Computed values

BaSbSi (space group P-6m2)
functional: PBEsol
bulk modulus: 40 GPa